DFT results

Sc2Pd (space group Fd-3m), r2SCAN structure by LAK (remark: it has a gap, or nearly one, in some functional, so may be no metal) → product ρλ of resistivity and mean free path (constant mean free path) 41.0 ×10⁻¹⁶ Ω m²
YAl3N4 (space group Cm), Mn on Y's site, an ordered alloy by r²SCAN with HSE06 band edges (remark: such peaks were too low in GaN; this method missed its lab check on levels) → emission peak if radiative (electron capture at charge +1) 1.07 eV
C at the coincidence interface of Ru(0001) with Ti-terminated TiN(111), one solute atom per 1.01 nm², matched at 16:13 surface cells, rotated by 13.9°, TiN strained by 0.3% and 0.3% by PBEsol (remark: not checked against measurements; an idealized interface, with no sites tried inside the TiN) → segregation energy from an interstitial site in bulk Ru (negative if bound) (most stable site) -1.97 eV
substrate-free ZrO2 film with a thickness of 8 cation layers, cut parallel to the (011) plane of the polar Pca21 crystal, polar axis c, with 2 H2O taken up on each face and 1 × (H⁺ taken off on the positive face and H⁺ added on the negative face) per 38 Å² cell by r²SCAN+rVV10 (remark: not checked against measurements) → mean bond length in cation layer 7 (counted from the polarization's positive face) 2.144 Å, mean bond length in cation layer 8 (counted from the polarization's positive face) 2.121 Å
TaSi2 (space group P6222), F at a vacancy trap on the Ta sublattice by PBEsol on rescaled r²SCAN geometries (remark: not checked against measurements) → log10 of the vacancies per host atom needed to trap half of the F (100 °C) -34.5, log10 of the vacancies per host atom needed to trap half of the F (400 °C) -19.5, log10 of the vacancies per host atom needed to trap half of the F (800 °C) -12.5
vacuum-separated HfO2 (112) slab containing 8 cation planes and constructed from the tetragonal structure (space group P42/nmc), indexed on a 3.6 × 3.6 × 5.2 Å cell, with 3 H2O taken up on each face per 36 Å² cell by r²SCAN+rVV10 (remark: not checked against measurements; it may have no barrier to the lower form; only metastable) → energy relative to the bulk monoclinic (P21/c) phase and free H2O at 0 K 90.2 meV per cation, energy above the lowest structure found for this film 135 meV per cation
AuTe2Cl (space group Cmcm), r2SCAN structure, axes a < c < b by LAK (remark: without dispersion, so weakly bound layers or chains may lie too far apart; its Fermi surface is small, so slight doping could change this greatly) → ballistic conductance per area (across the (111) plane) 0.0351 ×10¹⁵ S/m²
surface reaction COOH_ads → CO2_ads + H_ads on CoSi2(110), Co/Si termination by r²SCAN+rVV10//rev-vdW-DF2 (remark: not checked against measurements) → reaction energy (each species adsorbed separately) -0.24 eV
iPrOH adsorbed on bare AlN(10-10), coverage 1.08 per nm², intact by HSE06-D3//r²SCAN+rVV10 (remark: not checked against measurements; at best metastable, as a reacted form is lower in r2SCAN+rVV10) → adsorption energy (negative if bound) -1.82 eV
a-InGaZnO (In:Ga:Zn = 2:1:1), O atom (bonded to 1 In and 2 Ga at 1.81 to 2.16 Å), defect-free, quenched sample 2 by r²SCAN with semicore states (remark: such values missed their lab check; a learned potential made the glass) → quadrupole coupling C_Q of ¹⁷O -4.94 MHz
gaseous Hf(CH3O)CpCl2 by ωB97X-D3(BJ) → dipole moment 4.68 D
selenium atom replacing gallium in a free-standing GaSe monolayer by rev-vdW-DF2 (remark: such values missed their lab check) → transition level above valence band (+1/0) 0.08 eV, transition level below conduction band (+1/0) 1.79 eV, transition level relative to the vacuum level (+1/0) -5.94 eV, transition level above valence band (0/-1) 0.91 eV, transition level below conduction band (0/-1) 0.95 eV, transition level relative to the vacuum level (0/-1) -5.11 eV